Simulation summary

A neutral phosphorus vacancy defect (site 4 of 5) in Al₅Ga₃P₅As₃ (Cm, #8) (32 atoms per supercell) was studied in DFT-r2SCAN, where its mean outward shift of the defect site's first shell of neighbours equals -0.133 Å and its largest shift of a host atom equals 0.451 Å.

A neutral C-on-N antisite in PtNiC6N6 (Fm-3m) (28-atom cell) was studied in DFT-r2SCAN, where its mean outward shift of the defect site's first shell of neighbours equals -0.072 Å and its largest shift of a host atom equals 0.072 Å.

Within DFT-r2SCAN, a neutral In vacancy (site 1 of 2) in InGaAlSb3 (Pm) (48-atom cell) is found to have a mean outward shift of the defect site's first shell of neighbours of -0.439 Å and a largest shift of a host atom of 0.599 Å.

Within DFT-r2SCAN, a neutral O vacancy (3-fold site) in KHfO3 (C2/m) (40-atom cell) is found to have a mean outward shift of the defect site's first shell of neighbours of 0.011 Å and a largest shift of a host atom of 0.046 Å.

A neutral cerium vacancy defect (20-fold site) in NiCeB₄ (I4/mmm, #139) (24 atoms per supercell) was studied in DFT-r2SCAN, where its mean outward shift of the defect site's first shell of neighbours equals -0.001 Å and its largest shift of a host atom equals 0.029 Å.

Within DFT-r2SCAN, a neutral Te-on-Hg antisite (next to 4 Se) in MgHg3Se2Te2 (Pmm2) (32-atom cell) is found to have a mean outward shift of the defect site's first shell of neighbours of 0.152 Å and a largest shift of a host atom of 0.332 Å.

A neutral hafnium antisite on the zinc site in InZnHf₄C₂ (P6̄m2, #187) (32 atoms per supercell) was studied in DFT-r2SCAN, where its mean outward shift of the defect site's first shell of neighbours equals 0.022 Å and its largest shift of a host atom equals 0.239 Å.

A neutral selenium antisite on the sulfur site (site 2 of 4) in Zn₂SSe (Cm, #8) (32 atoms per supercell) was studied in DFT-r2SCAN, where its mean outward shift of the defect site's first shell of neighbours equals 0.083 Å and its largest shift of a host atom equals 0.090 Å.

Within DFT-r2SCAN, a neutral Sc vacancy (site 1 of 2) in Sc2SbTe (R3m) (28-atom cell) is found to have a mean outward shift of the defect site's first shell of neighbours of 0.008 Å and a largest shift of a host atom of 0.113 Å.

A neutral zinc vacancy defect (site 3 of 5) in Zn₅HgMg₂S₈ (P3m1, #156) (64 atoms per supercell) was studied in DFT-r2SCAN, where its mean outward shift of the defect site's first shell of neighbours equals 0.044 Å and its largest shift of a host atom equals 0.081 Å.

Within DFT-r2SCAN, a neutral platinum antisite on the magnesium site in Pd₃PtMg₂ (Cmmm, #65) (36 atoms per supercell) is found to have a mean outward shift of the defect site's first shell of neighbours of -0.016 Å and a largest shift of a host atom of 0.089 Å.

A neutral calcium vacancy defect in AuCaAs (P6₃mc, #186) (24 atoms per supercell) was studied in DFT-PBEsol, where its mean outward shift of the defect site's first shell of neighbours equals -0.032 Å and its largest shift of a host atom equals 0.110 Å.

A neutral aluminum antisite on the phosphorus site in B8 AlP (72 atoms per supercell) was studied in DFT-r2SCAN, where its mean outward shift of the defect site's first shell of neighbours equals 0.186 Å and its largest shift of a host atom equals 0.205 Å.

Within DFT-r2SCAN, a neutral Au vacancy (next to 8 Au and 4 Nb) in NbAu4Ag (P4/mmm) (24-atom cell) is found to have a mean outward shift of the defect site's first shell of neighbours of -0.041 Å and a largest shift of a host atom of 0.073 Å.

Within DFT-PBEsol, a neutral Eu vacancy in EuI2 (Pbca) (24-atom cell) is found to have a mean outward shift of the defect site's first shell of neighbours of 0.051 Å and a largest shift of a host atom of 0.195 Å.

A neutral hydrogen vacancy defect (next to 9 H and 3 Lu) in LuH₃ (P3̄c1, #165) (24 atoms per supercell) was studied in DFT-PBEsol, where its mean outward shift of the defect site's first shell of neighbours equals -0.016 Å and its largest shift of a host atom equals 0.438 Å.